Calculated properties

## Y₂Pd₄ZnAl₃ in P4̄m2, #115
r2SCAN meta-GGA results
field gradient Vzz (Y): 3.21 ×10²¹ V/m²
field gradient's asymmetry (Y): 0.21
field gradient Vzz (Zn): -0.50 ×10²¹ V/m²
field gradient's asymmetry (Zn): 0.00
quadrupole coupling size (Zn): 1.46 MHz
highest NQR line (Zn): 0.438 MHz

## Zr₂Pd₃In in P3̄m1, #164
r2SCAN meta-GGA results
formation energy: -0.70 eV/atom

## NbBr₂Cl₂ in Immm, #71
r²SCAN+rVV10 results
field gradient Vzz (Nb): -4.02 ×10²¹ V/m²
field gradient's asymmetry (Nb): 0.47
quadrupole coupling size (Nb): 31.1 MHz
highest NQR line (Nb): 5.09 MHz
field gradient Vzz (Cl): 4.28 ×10²¹ V/m²
field gradient's asymmetry (Cl): 0.23

## LaNiCuGe₂ in P4/nmm, #129
r2SCAN meta-GGA results
formation energy: -0.67 eV/atom

## CaCu₂Al₃ in Cmcm, #63
r2SCAN meta-GGA results
mean interband ε2 from 800 to 2500 nm: 30

## HfNbGe₂Sb₂ in P4mm, #99
r2SCAN meta-GGA results
field gradient Vzz (Hf): -7.97 ×10²¹ V/m²
field gradient's asymmetry (Hf): 0.00
quadrupole coupling size (Hf): 650 MHz
highest NQR line (Hf): 139 MHz
field gradient Vzz (Nb): -5.94 ×10²¹ V/m²
field gradient's asymmetry (Nb): 0.00

## BiGaV₂O₈ in P3̄m1, #164
r2SCAN meta-GGA results
field gradient Vzz (Bi): -36.9 ×10²¹ V/m²
field gradient's asymmetry (Bi): 0.00
quadrupole coupling size (Bi): 376 MHz
highest NQR line (Bi): 62.7 MHz
field gradient Vzz (Ga): -2.16 ×10²¹ V/m²
field gradient's asymmetry (Ga): 0.00

## ZrTiGe₂Sb₂ in P4mm, #99
r2SCAN meta-GGA results
electrons per atom (filled shells, Zr 4d): 3.2
band centre from the Fermi level (filled shells, Zr 4d): -2.04 eV
electrons per atom (filled shells, Ti 3d): 3.0
band centre from the Fermi level (filled shells, Ti 3d): -1.51 eV
electrons per atom (filled shells, Ge 4s): 1.4
band centre from the Fermi level (filled shells, Ge 4s): -8.46 eV

## CaSc₂Pd₄Zn in R3̄m, #166
r2SCAN meta-GGA results
field gradient Vzz (Ca): -0.18 ×10²¹ V/m²
field gradient's asymmetry (Ca): 0.00
quadrupole coupling size (Ca): 0.182 MHz
highest NQR line (Ca): 0.039 MHz
field gradient Vzz (Sc): 2.58 ×10²¹ V/m²
field gradient's asymmetry (Sc): 0.00

## C₁₂H₁₀N₂O₇S₂Zn₂ in P1̄, #2
r²SCAN+rVV10 results
electrons per atom (filled shells, N 2p): 3.6
band centre from the valence band top (filled shells, N 2p): -4.96 eV
electrons per atom (filled shells, H 1s): 0.6
band centre from the valence band top (filled shells, H 1s): -6.31 eV
electrons per atom (filled shells, Zn 3d): 9.9
band centre from the valence band top (filled shells, Zn 3d): -4.81 eV

## C26H38Ge2N4 in P-1
r²SCAN+rVV10 results
formation energy: -0.09 eV/atom

## LaZrSb in I4/mmm
r²SCAN+rVV10 results
nearest neighbours (Zr–Sb): 3.05 Å
nearest neighbours (La–Sb): 3.25 Å